At the r2SCAN+rVV10 level, the reaction Cl* + H* → HCl(g) (recombinative desorption) at the two atoms of one dimer (Si-Cl and Ge-H) on strained Si0.75Ge0.25(001)-(2×1):H, lattice-matched in plane to Si (−1.0%), with the reaction site excluded from the H coverage (slab model with a 2.36 nm² lateral cell) (remark: this method missed its lab check on barriers; no saddle was found; one random arrangement of the alloy) shows an activation barrier of 2.66 eV.
According to PBE0-D3(BJ)//ωB97X-D3(BJ), the reaction RhI2(g) + e⁻ → RhI⁺(g) + I⁻(g) + e⁻ (remark: not checked against measurements; a ground state's spin is unsure) has a thermodynamic energy threshold E_thr at 0 K of 7.37 eV.
At the r2SCAN + Boltzmann transport (3- and 4-phonon scattering) level, silicon (remark: only informally compared with measurements) shows a phonon thermal conductivity of the isotopically pure crystal at room temperature of 175 W/(m K).
According to r2SCAN on r2SCAN+rVV10 geometries, a proton bound to O at the 180° domain wall on (100) in tetragonal BaTiO3 (with a and b clamped to SrTiO3, charge +1, defect at (0.5, 0.5, 0) of the non-polar parent's cell, one defect per 65 Å² of wall, wall moving held flat) (remark: not checked against measurements) has a domain-wall propagation barrier in the absence of the defect, at equal wall area of 0.312 eV.
At the harmonic transition-state theory on rev-vdW-DF2 level, MoO2Cl2(a) → MoOCl2(a) + O(a) on the Mo(110) surface with a preadsorbed oxygen density of 10.7 atoms/nm² (slab area 1.12 × 10⁻¹⁴ cm² per cell) (remark: this method missed its lab check on clean surfaces' barriers; the layer has a lower arrangement that the search missed; the barrier may be far too high, as the path may not begin at the reactant's lowest pose; the layer rearranges into a higher form than its reference, and a lower one may exist; may be too fast, as any rise to the separated fragments isn't counted) shows a log10 of the unblocked reaction probability per gas-surface encounter at 300 °C (no blocking by the layer) of 0.0.
At the RPBE//r2SCAN+rVV10 level, the ligand transfer F* + SiHCl(CH3)2 → H* + SiFCl(CH3)2, which hands H to a top Zn atom (originally bonded to 4 F and 1 O) on fluorinated ZnO(10-10) in the wurtzite structure, 11.9×10¹⁴ F/cm² (periodic surface cell, 1.34 nm² in area) (remark: not checked against measurements; other bonds change too; the surface is metastable, as it has a lower form) shows a reaction energy from the separated reactants to the separated products of 0.01 eV, a ΔE_rxn (separated reactants → adsorbed products, before desorption) of 0.29 eV and an energy of the desorbed gaseous product relative to its adsorbed state of -0.29 eV.
At the BEEF-vdW on rev-vdW-DF2 geometries level, an ordered monolayer of the phosphonic acid C18H39O3P (R-PO(OH)2 → RPO3H* + ½ H2, R = octadecyl) on bare Cu(100) substrate (packing density 4.51 molecules/nm², 2 per supercell) (remark: this kind of calculation missed its lab check; such changes were mostly too negative) shows a Φ_coated − Φ_uncoated of -0.67 eV.
According to B2GP-PLYP-D3(BJ)//ωB97X-D3(BJ), the gas-phase dissociative ionization e⁻ + RhCl(CO) → RhCl + CO⁺ + 2 e⁻ (remark: not checked against measurements; a ground state's spin is unsure) has a thermodynamic energy threshold E_thr at 0 K of 16.05 eV.
At the r2SCAN+rVV10 level, perovskite SrTiO3 with 1 Mg and 2 Nb both substituting for Ti per 8 formula units (lowest in energy of the arrangements tried, cell shape and volume relaxed, space group P1) (remark: not checked against measurements; its symmetry isn't settled) shows an effective number of nearest neighbors around Mg of 6, a largest Mg displacement magnitude u_max from ideal positions of 0.02 Å, a mean niobium–ligand distance of 1.974 Å, a minimum Nb bond distance d_min of 1.926 Å, an effective number of nearest neighbors around Nb of 5.9 and a largest Nb displacement magnitude u_max from ideal positions of 0.02 Å.
At the LAK level, Ti2Sn3 (Cmce) (r2SCAN structure, axes a < c < b) shows an areal ballistic conductance for transport normal to the (001) plane of 0.260 ×10¹⁵ S/m², an areal ballistic conductance for transport normal to the (100) plane of 0.220 ×10¹⁵ S/m², an areal ballistic conductance for transport normal to the (010) plane of 0.165 ×10¹⁵ S/m², an areal ballistic conductance for transport normal to the (110) plane of 0.216 ×10¹⁵ S/m², an areal ballistic conductance for transport normal to the (101) plane of 0.240 ×10¹⁵ S/m² and an areal ballistic conductance for transport normal to the (011) plane of 0.257 ×10¹⁵ S/m².
At the PW6B95-D3(BJ)//ωB97X-D3(BJ) level, the gas-phase reaction HN(CH3)2 + Si(OH)(OSiH3)3 → H2O + Si(OSiH3)3(N(CH3)2) (second reactant: a molecular model of a lone silanol; surface modeled: silica) (remark: not checked against measurements) shows a H(TS) − ΣH(isolated starting reactants) at 298 K for step 2 of 2 on the singlet path of 77.0 kJ mol⁻¹.
At the rev-vdW-DF2 level, Al(CH3)F/RhAl(110) with mixed Al/Rh termination shows a shortest Al-Rh distance (adsorbate Al, surface Rh) of 2.56 Å, a shortest aluminum-aluminum bond from adsorbate to surface of 2.74 Å, a shortest F-Al distance (adsorbate F, surface Al) of 1.92 Å, a length of the Al–C bond in the adsorbed state of 1.95 Å, a length of the C–H bond in the adsorbed state of 1.10 Å and a length of the Al–F bond in the adsorbed state of 1.83 Å.
According to DFT-r2SCAN, slip by 1/3[-12-10] on (10-11) in Mg (P63/mmc) (remark: not checked against measurements) has an unstable stacking-fault energy, relaxed only along the normal of 388 mJ/m², a u_max/u_slip on the γ-line, with relaxation only perpendicular to the slip plane of 0.5 and a maximum restoring stress, relaxation along the plane normal only of 4.00 GPa.
According to DFT-r2SCAN, Sb on In's site in zinc-blende InAs (F-43m) (charge +2) has a d(Sb–As) for the 4 closest As atoms of 2.65 Å.
At the RPBE level, a single Pt adatom on Pt(111) under 3% of biaxial compression (remark: the same calculation in r2SCAN+rVV10 missed its lab check on metal adatoms) shows an adsorption energy relative to the free atom (negative = bound) of -3.676 eV.
At the DFT-r2SCAN level, the point defect Ag_{Hf} in monoclinic hafnium oxide (P21/c) (in the q = -3 charge state) (remark: such values missed their lab check, which had only other elements; the frozen core may make Hf's shifts 10 to 20% too large) shows a Hf 4f binding energy shift from the defect-free crystal in the initial-state approximation, for one atom 3.3 Å from the defect centre (lower value of 2 site types at this distance) of -0.83 eV, a Hf 4f BE(defective) − BE(pristine), initial state only, single atom, higher-valued of 2 kinds of site at 3.3 Å from the defect centre of -0.60 eV, a Hf 4f binding energy shift from the defect-free crystal in the initial-state approximation, for one atom 3.4 Å from the defect centre (lower value of 2 site types at this distance) of -0.75 eV, an initial-state ΔEB(Hf 4f) w.r.t. perfect crystal (avg. of 2 atoms at r = 3.4 Å from defect center, higher-valued of 2 site types at this r) of -0.64 eV, a Hf 4f binding energy shift from the defect-free crystal in the initial-state approximation, for one atom 3.5 Å from the defect centre (lower value of 2 site types at this distance) of -0.78 eV and a Hf 4f BE(defective) − BE(pristine), initial state only, single atom, higher-valued of 2 kinds of site at 3.5 Å from the defect centre of -0.61 eV.